{"formula": "cubic Cd3MgSe4", "sg": "No. 215", "xc": "SCAN", "hole mass (harmonic mean over directions) [m_e]": 0.318}
{"formula": "monoclinic Zn3Hg3S4Te2", "sg": "No. 8", "xc": "r²SCAN", "hole mass (harmonic mean over directions) [m_e]": 0.168}
{"formula": "orthorhombic Ag2TeS2Se", "sg": "No. 36", "xc": "LDA", "hole mass (harmonic mean over directions) [m_e]": 1.033}
{"formula": "rhombohedral CsClF6", "sg": "No. 166", "xc": "SG4", "remark": "doubtful", "hole mass (harmonic mean over directions) [m_e]": 6.675}
{"formula": "monoclinic Sb2Ge2O7", "sg": "No. 12", "xc": "revTPSS", "hole mass (harmonic mean over directions) [m_e]": 1.262}
{"formula": "hexagonal YGaO3", "sg": "P63cm", "xc": "r²SCAN", "remark": "doubtful", "hole mass (harmonic mean over directions) [m_e]": 1.689}
{"formula": "monoclinic W2LuYN6", "sg": "No. 15", "xc": "r²SCAN", "hole mass (harmonic mean over directions) [m_e]": 0.919, "energy of mixing from YWN3 and LuWN3 in the C2/c structure [meV/atom]": 11.16}
{"formula": "In2S3", "sg": "Cmc21", "case": "sheet, 1 layer", "xc": "rVV10", "remark": "doubtful", "hole mass (harmonic mean over directions) [m_e]": 1.460}
{"formula": "RbHgBiBr6", "sg": "P312", "xc": "LDA", "remark": "doubtful", "hole mass (harmonic mean over directions) [m_e]": 3.279}
{"formula": "hexagonal GaCaAsO", "sg": "No. 186", "xc": "PBEsol", "hole mass (harmonic mean over directions) [m_e]": 0.210}
{"formula": "Zr2Pt2AlBi", "sg": "I-42d", "xc": "r²SCAN", "hole mass (harmonic mean over directions) [m_e]": 0.651}
{"formula": "orthorhombic CuKS", "sg": "No. 62", "xc": "PBEsol+D3", "remark": "doubtful", "hole mass (harmonic mean over directions) [m_e]": 1.100}
{"formula": "orthorhombic Au4K4Se7S", "sg": "No. 44", "xc": "v2-sregTM", "hole mass (harmonic mean over directions) [m_e]": 1.846}
{"formula": "InSbO3", "sg": "R3m", "xc": "r²SCAN", "remark": "doubtful", "hole mass (harmonic mean over directions) [m_e]": 1.944}
{"formula": "monoclinic PtHf3S8", "sg": "No. 10", "case": "2D sheet, 2 ML", "xc": "TASK", "hole mass (harmonic mean over directions) [m_e]": 0.599}
{"formula": "monoclinic Sn5S8Se2", "sg": "No. 12", "xc": "r2SCAN+D3(BJ)", "hole mass (harmonic mean over directions) [m_e]": 0.633}
{"formula": "monoclinic BeHgCd3STe4", "sg": "No. 6", "xc": "HSE06", "hole mass (harmonic mean over directions) [m_e]": 0.248, "energy of mixing from Cd4BeSTe4 and Hg4BeSTe4 in the R3m structure [meV/atom]": -4.289}
{"formula": "tetragonal Al2CuLiSe4", "sg": "No. 121", "xc": "PBEsol+D3", "remark": "doubtful", "hole mass (harmonic mean over directions) [m_e]": 0.599}
{"formula": "Li2HPS4", "sg": "P1", "xc": "PBEsol", "hole mass (harmonic mean over directions) [m_e]": 1.507, "highest zone-centre vibration of the computed cell [cm⁻¹]": 2304}
{"formula": "monoclinic Ga7AlC6", "sg": "No. 6", "xc": "HLE16", "hole mass (harmonic mean over directions) [m_e]": 0.462, "median energy of the optical transitions [eV]": 5.025}
{"formula": "tetragonal SnZnCs2Te4", "sg": "No. 121", "xc": "PBEsol", "hole mass (harmonic mean over directions) [m_e]": 0.461, "shear modulus (Hill average) [GPa]": 8.93, "Young's modulus (Hill average) [GPa]": 22.91, "elastic constant C11 [GPa]": 29.57, "elastic constant C12 [GPa]": 10.93}
{"formula": "orthorhombic LiNaFrP", "sg": "No. 31", "xc": "r²SCAN", "remark": "doubtful", "hole mass (harmonic mean over directions) [m_e]": 1.035}
{"formula": "rhombohedral ZrSnO3", "sg": "No. 148", "case": "2D sheet, 3 ML", "xc": "TASK", "hole mass (harmonic mean over directions) [m_e]": 0.638}
{"formula": "BaSrSbCl", "sg": "R3m", "xc": "LDA", "hole mass (harmonic mean over directions) [m_e]": 0.497}